Computed values

According to r2SCAN, Y2AgAu3Ga4 in #115 has an average volume of yttrium atoms by Bader partitioning of 16.8 Å^3, an average volume of silver atoms by Bader partitioning of 20.1 Å^3, an average volume of gold atoms by Bader partitioning of 25.9 Å^3 and an average volume of gallium atoms by Bader partitioning of 16.0 Å^3. According to r2SCAN+rVV10, NaNpSe2 in #166 has an average volume of sodium atoms by Bader partitioning of 9.6 Å^3, an average volume of neptunium atoms by Bader partitioning of 22.1 Å^3 and an average volume of selenium atoms by Bader partitioning of 37.5 Å^3. At the r2SCAN+rVV10 level, C20H12Br2N2 in #2 shows an average volume of carbon atoms by Bader partitioning of 10.5 Å^3, an average volume of hydrogen atoms by Bader partitioning of 6.7 Å^3, an average volume of nitrogen atoms by Bader partitioning of 16.2 Å^3 and an average volume of bromine atoms by Bader partitioning of 35.8 Å^3. At the r2SCAN level, Gd3IO8 in #63 shows an average volume of gadolinium atoms by Bader partitioning of 14.4 Å^3, an average volume of iodine atoms by Bader partitioning of 8.2 Å^3 and an average volume of oxygen atoms by Bader partitioning of 12.8 Å^3. According to r2SCAN, TaAu5 in #123 has an average volume of tantalum atoms by Bader partitioning of 14.0 Å^3 and an average volume of gold atoms by Bader partitioning of 18.2 Å^3. According to r2SCAN, Sc5Si3 in #140 has an average volume of scandium atoms by Bader partitioning of 12.7 Å^3 and an average volume of silicon atoms by Bader partitioning of 30.0 Å^3. According to r2SCAN, Pd5Cu4In in #123 has an average volume of palladium atoms by Bader partitioning of 16.2 Å^3, an average volume of copper atoms by Bader partitioning of 11.2 Å^3 and an average volume of indium atoms by Bader partitioning of 14.7 Å^3. According to r2SCAN, SrPd5Bi2 in #71 has an average volume of strontium atoms by Bader partitioning of 19.6 Å^3, an average volume of palladium atoms by Bader partitioning of 20.5 Å^3 and an average volume of bismuth atoms by Bader partitioning of 24.5 Å^3. At the r2SCAN level, HfZr2Ni3PdAs4 in #6 shows an average volume of hafnium atoms by Bader partitioning of 13.6 Å^3, an average volume of zirconium atoms by Bader partitioning of 13.7 Å^3, an average volume of nickel atoms by Bader partitioning of 13.0 Å^3, an average volume of palladium atoms by Bader partitioning of 18.0 Å^3 and an average volume of arsenic atoms by Bader partitioning of 20.8 Å^3. According to r2SCAN, MgNb5Rh6 in #10 has an average volume of magnesium atoms by Bader partitioning of 5.0 Å^3, an average volume of niobium atoms by Bader partitioning of 13.7 Å^3 and an average volume of rhodium atoms by Bader partitioning of 19.0 Å^3. According to r2SCAN+rVV10, C14H14S2 in #14 has an average volume of carbon atoms by Bader partitioning of 10.9 Å^3, an average volume of hydrogen atoms by Bader partitioning of 6.2 Å^3 and an average volume of sulfur atoms by Bader partitioning of 25.0 Å^3. At the r2SCAN level, Ca6MnN5 in #193 shows an average volume of calcium atoms by Bader partitioning of 13.7 Å^3, an average volume of manganese atoms by Bader partitioning of 19.1 Å^3 and an average volume of nitrogen atoms by Bader partitioning of 20.5 Å^3. At the r2SCAN level, MnNi4Pd in #216 shows an average volume of manganese atoms by Bader partitioning of 11.0 Å^3, an average volume of nickel atoms by Bader partitioning of 11.2 Å^3 and an average volume of palladium atoms by Bader partitioning of 16.2 Å^3. According to r2SCAN, PdAg4Au5 in #2 has an average volume of palladium atoms by Bader partitioning of 16.4 Å^3, an average volume of silver atoms by Bader partitioning of 15.8 Å^3 and an average volume of gold atoms by Bader partitioning of 18.3 Å^3. According to r2SCAN+rVV10, Tc(HF2)F4 in #2 has an average volume of technetium atoms by Bader partitioning of 9.3 Å^3, an average volume of hydrogen atoms by Bader partitioning of 0.8 Å^3 and an average volume of fluorine atoms by Bader partitioning of 14.0 Å^3. At the r2SCAN+rVV10 level, Cd(H2PO3)2·H2O in #2 shows an average volume of cadmium atoms by Bader partitioning of 14.6 Å^3, an average volume of hydrogen atoms by Bader partitioning of 4.0 Å^3, an average volume of phosphorus atoms by Bader partitioning of 3.8 Å^3 and an average volume of oxygen atoms by Bader partitioning of 16.5 Å^3. According to r2SCAN+rVV10, Li2Tl2USe4 in #12 has an average volume of lithium atoms by Bader partitioning of 3.7 Å^3, an average volume of thallium atoms by Bader partitioning of 30.3 Å^3, an average volume of uranium atoms by Bader partitioning of 21.0 Å^3 and an average volume of selenium atoms by Bader partitioning of 35.7 Å^3. According to r2SCAN, RbK2Pb2F7 in #12 has an average volume of rubidium atoms by Bader partitioning of 28.0 Å^3, an average volume of potassium atoms by Bader partitioning of 21.6 Å^3, an average volume of lead atoms by Bader partitioning of 22.0 Å^3 and an average volume of fluorine atoms by Bader partitioning of 18.2 Å^3. According to r2SCAN+rVV10, Ba6Sb2AsSe in #14 has an average volume of barium atoms by Bader partitioning of 34.8 Å^3, an average volume of antimony atoms by Bader partitioning of 65.8 Å^3, an average volume of arsenic atoms by Bader partitioning of 46.5 Å^3 and an average volume of selenium atoms by Bader partitioning of 43.1 Å^3. At the r2SCAN level, Ca2YAg3 in #65 shows an average volume of calcium atoms by Bader partitioning of 15.0 Å^3, an average volume of yttrium atoms by Bader partitioning of 17.4 Å^3 and an average volume of silver atoms by Bader partitioning of 33.2 Å^3. According to r2SCAN, SrAgSn in Imm2 has an average volume of strontium atoms by Bader partitioning of 20.1 Å^3, an average volume of silver atoms by Bader partitioning of 28.1 Å^3 and an average volume of tin atoms by Bader partitioning of 33.6 Å^3. At the r2SCAN level, La5Al5Sn in #187 shows an average volume of lanthanum atoms by Bader partitioning of 26.2 Å^3, an average volume of aluminum atoms by Bader partitioning of 23.2 Å^3 and an average volume of tin atoms by Bader partitioning of 44.4 Å^3. At the r2SCAN level, TiRh in P4/mmm shows an average volume of titanium atoms by Bader partitioning of 9.6 Å^3 and an average volume of rhodium atoms by Bader partitioning of 19.8 Å^3. At the r2SCAN level, SrRh2Ga3 in #63 shows an average volume of strontium atoms by Bader partitioning of 19.4 Å^3, an average volume of rhodium atoms by Bader partitioning of 20.6 Å^3 and an average volume of gallium atoms by Bader partitioning of 17.1 Å^3. At the r2SCAN level, Sc3Ga5 in #63 shows an average volume of scandium atoms by Bader partitioning of 11.9 Å^3 and an average volume of gallium atoms by Bader partitioning of 21.7 Å^3. At the r2SCAN level, double perovskite Sr2SmSbO6 shows an average volume of strontium atoms by Bader partitioning of 16.8 Å^3, an average volume of samarium atoms by Bader partitioning of 14.9 Å^3, an average volume of antimony atoms by Bader partitioning of 8.9 Å^3 and an average volume of oxygen atoms by Bader partitioning of 14.6 Å^3. At the r2SCAN level, delta-NbN shows an average volume of niobium atoms by Bader partitioning of 10.9 Å^3 and an average volume of nitrogen atoms by Bader partitioning of 10.5 Å^3. At the r2SCAN+U level, CaNiNpO6 in #15 shows an average volume of calcium atoms by Bader partitioning of 12.2 Å^3, an average volume of nickel atoms by Bader partitioning of 7.7 Å^3, an average volume of neptunium atoms by Bader partitioning of 13.2 Å^3 and an average volume of oxygen atoms by Bader partitioning of 14.2 Å^3. At the r2SCAN level, CuSnAs in #156 shows an average volume of copper atoms by Bader partitioning of 14.9 Å^3, an average volume of tin atoms by Bader partitioning of 24.6 Å^3 and an average volume of arsenic atoms by Bader partitioning of 23.5 Å^3. At the r2SCAN+rVV10 level, RbLiYI5 in #15 shows an average volume of rubidium atoms by Bader partitioning of 31.4 Å^3, an average volume of lithium atoms by Bader partitioning of 4.2 Å^3, an average volume of yttrium atoms by Bader partitioning of 15.9 Å^3 and an average volume of iodine atoms by Bader partitioning of 55.9 Å^3. At the r2SCAN level, NiPdAuSn in F-43m shows an average volume of nickel atoms by Bader partitioning of 12.3 Å^3, an average volume of palladium atoms by Bader partitioning of 15.9 Å^3, an average volume of gold atoms by Bader partitioning of 18.4 Å^3 and an average volume of tin atoms by Bader partitioning of 16.4 Å^3. According to r2SCAN, Ti6O in #65 has an average volume of titanium atoms by Bader partitioning of 15.6 Å^3 and an average volume of oxygen atoms by Bader partitioning of 9.8 Å^3.